We ran HSE06 on C14H18CoN12O8 (space group P-1) and found that its calculated min. direct gap is 3.24 eV. We ran r²SCAN on CoRhPd2As2 (space group No. 115) and found that its minimum Co–As interatomic distance is 2.39 Å, its minimum Rh–As interatomic distance is 2.39 Å and its minimum Pd–As interatomic distance is 2.42 Å. When La6CTe5 (space group C2/m) is calculated with r2SCAN+rVV10, the ρλ figure of merit along the worst transport axis is 26.3 ×10⁻¹⁶ Ω m². When Tl2AgHg2Br8 (space group No. 12) is calculated with r2SCAN+rVV10, the daylight transmission at 10 nm thickness is 82 %, the bandwidth of hyperbolic dispersion is 0.58 eV and the average interband ε₂ between 800 and 2500 nm is 0.93. We ran r²SCAN on HfZr2Fe3 (space group No. 123) and found that its ρλ figure of merit along the worst transport axis is 29.7 ×10⁻¹⁶ Ω m². When FeB-type YNi (space group Pnma) is calculated with r²SCAN, the unscreened Drude plasma energy is 3.55 eV, the lowest unscreened intraband plasma energy over electric-field directions is 2.72 eV, the energy of the lowest plasmon mode is 8.36 eV, the Q_LSP (−ε′/ε″) at 633 nm is 0.19, the solar absorptance at zero transmittance is 39 % and the daylight transmission at 10 nm thickness is 23 %. When LiGaSi (space group No. 216) is calculated with r²SCAN, the hydrostatic pressure coefficient of the energy gap is -21.0 meV/GPa, the calculated V(dE_g/dV) is 1.39 eV and the bulk modulus B is 66.3 GPa. We ran r²SCAN on Gd2InSbO7 (space group No. 74) and found that its 5d-projected electron count per Gd site in the occupied bands is 1.1, its occupied Gd 5d band center relative to the valence band maximum is -2.82 eV, its 4f-projected electron count per Gd site in the occupied bands is 7.1, its occupied Gd 4f band center relative to the valence band maximum is -2.84 eV, its 5s-projected electron count per In site in the occupied bands is 0.5 and its occupied In 5s band center relative to the valence band maximum is -4.81 eV. When LaAu2Ga2 (space group No. 139) is calculated with r²SCAN, the R(450 nm) is 50 %, the R(550 nm) is 57 %, the R(633 nm) is 63 % and the R(650 nm) is 65 %. We ran r2SCAN+rVV10 on Tc(CO)3(OH)·H2O (space group No. 82) and found that its principal EFG component Vzz at the Tc site is 1.62 ×10²¹ V/m², its electric field gradient asymmetry η at the technetium nucleus is 0.92, its magnitude of e²qQ/h at the Tc site is 5.06 MHz and its highest nuclear quadrupole resonance frequency of technetium is 0.782 MHz. When NiPt2 (space group Cmcm) is calculated with r²SCAN, the 3d-projected electron count per Ni site in the occupied bands is 8.7, the centre of gravity of the occupied Ni 3d states with respect to the Fermi energy is -2.10 eV, the 5d-projected electron count per Pt site in the occupied bands is 9.0 and the centre of gravity of the occupied Pt 5d states with respect to the Fermi energy is -3.64 eV. We ran r²SCAN on Sc2Pt5Si3 (space group No. 36) and found that its plasma frequency is 3.17 eV, its square root of the mean-square Fermi velocity is 4.04 ×10⁵ m/s, its ρ·λ is 20.6 ×10⁻¹⁶ Ω m², its min. plasma freq. is 1.76 eV, its largest principal plasma frequency is 4.33 eV and its electrical resistivity times electron mean free path (ρ·λ) for transport along the best axis is 10.9 ×10⁻¹⁶ Ω m². When A-site-ordered perovskite YbCu3Mn4O12 is calculated with r2SCAN+U, the density of states at the Fermi energy is 0.31 per eV per atom. When Tl3Y(PO4)2 (space group No. 164) is calculated with r²SCAN, the ⟨q_Bader⟩(Tl) is 0.81 e, the ⟨q_Bader⟩(Y) is 2.36 e, the ⟨q_Bader⟩(P) is 3.87 e and the ⟨q_Bader⟩(O) is -1.56 e. When K2Al2O3F2 (space group C2/m) is calculated with r²SCAN, the average atomic basin volume of potassium from Bader analysis is 19.9 Å³, the average atomic basin volume of aluminum from Bader analysis is 3.5 Å³, the average atomic basin volume of oxygen from Bader analysis is 19.3 Å³ and the average atomic basin volume of fluorine from Bader analysis is 17.5 Å³. When Cs3Np3ZrS8 (space group No. 166) is calculated with r2SCAN+rVV10, the minimum Zr–S interatomic distance is 2.61 Å, the minimum Np–S interatomic distance is 2.78 Å and the minimum Cs–S interatomic distance is 3.47 Å. We ran r²SCAN on Y5Mg (space group P4/mmm) and found that its net magnetization is 0.00 μB/atom. We ran r2SCAN+U+rVV10 on K3Mo2Cl9 (space group P63/m) and found that its 3p-projected electron count per K site in the occupied bands is 6.0, its occupied K 3p band center relative to the valence band maximum is -12.15 eV, its 4d-projected electron count per Mo site in the occupied bands is 4.6, its occupied Mo 4d band center relative to the valence band maximum is -2.59 eV, its 3p-projected electron count per Cl site in the occupied bands is 5.5 and its occupied Cl 3p band center relative to the valence band maximum is -2.23 eV. We ran r²SCAN on FeCo6Si3 (space group P21/m) and found that its 3d-projected electron count per Fe site in the occupied bands is 6.6, its centre of gravity of the occupied Fe 3d states with respect to the Fermi energy is -3.76 eV, its 3d-projected electron count per Co site in the occupied bands is 7.9, its centre of gravity of the occupied Co 3d states with respect to the Fermi energy is -2.62 eV, its 3p-projected electron count per Si site in the occupied bands is 3.0 and its centre of gravity of the occupied Si 3p states with respect to the Fermi energy is -5.44 eV. When Hf4AgAuN2 (space group No. 38) is calculated with r²SCAN, the K0 is 179 GPa. When CsReH2Cl8 (space group No. 2) is calculated with r2SCAN+rVV10, the maximum integrated spin magnetization within an atomic sphere is 1.18 μ_B. We ran r²SCAN on Pd6AuSn (space group P4/mmm) and found that its density of states at the Fermi energy is 0.69 per eV per atom. We ran r²SCAN on CaZn11Si (space group C2/m) and found that its enthalpy of formation is -0.09 eV per atom. We ran r²SCAN on Na2Li3AuO4 (space group No. 12) and found that its average volume per atom is 11.8 Å3/atom. We ran r²SCAN on BaMg9Zn3 (space group No. 12) and found that its ρλ figure of merit along the worst transport axis is 25.0 ×10⁻¹⁶ Ω m². When Ce4AmO9 (space group No. 44) is calculated with r2SCAN+U, the Am atomic magnetic moment μ(Am) is 5.31 μ_B. When Cs3TlV2O8 (space group No. 164) is calculated with r2SCAN shifted to the HSE06 gap, the zero-frequency electronic refractive index is 1.91, the optical dielectric constant is 3.64, the n at 589 nm is 1.96, the long-wavelength refractive-index anisotropy is 0.012, the optical anisotropy Δn (589 nm) is 0.012 and the Abbe number (νd) is 27. When V2NiIr9 (space group No. 123) is calculated with r²SCAN, the enthalpy of formation is -0.34 eV per atom. We ran r²SCAN on ordered Hf0.5Zr1.5S3 (space group No. 12) and found that its K0 is 86 GPa. When K3Ac3NpS8 (space group No. 166) is calculated with r2SCAN+rVV10, the distance to the convex hull is 51 meV/atom, the atomisation energy per atom is 5.03 eV per atom, the mass per unit volume is 4.51 g/cm³ and the ΔHf (incl. SOC) is -2.101 eV per atom. When YAuAl4Ge2 (space group No. 166) is calculated with r²SCAN, the enthalpy of formation is -0.51 eV per atom. When AgCl2F2 (space group P4/mbm) is calculated with r2SCAN+rVV10, the 4d-projected electron count per Ag site in the occupied bands is 9.3, the occupied Ag 4d band center relative to the valence band maximum is -2.66 eV, the 3p-projected electron count per Cl site in the occupied bands is 4.8, the occupied Cl 3p band center relative to the valence band maximum is -3.12 eV, the 2p-projected electron count per F site in the occupied bands is 5.6 and the occupied F 2p band center relative to the valence band maximum is -3.09 eV.